According to GGA-PBEsol, the band of the O-H stretch of hydrogen-bonded OH bonded to Hf and Si (one mode per cell) at the reacting site after the step O-H* + (O)2Hf(NEtMe)2* → (O)3Hf(NEtMe)* + HNEtMe (earlier: Hf(NEtMe)4 binds at O-H and loses NEtMe as HNEtMe, then the grafted group loses NEtMe as HNEtMe to another O-H) on amorphous SiO2 surface model (OH coverage = 4.1 nm⁻²) (1.5 nm² cell) (remark: not checked against measurements; one small patch, and a learned potential made the glass; the product may have lower forms) has an IR band intensity per simulation cell (electric field along the surface normal) of 3.0 km/mol.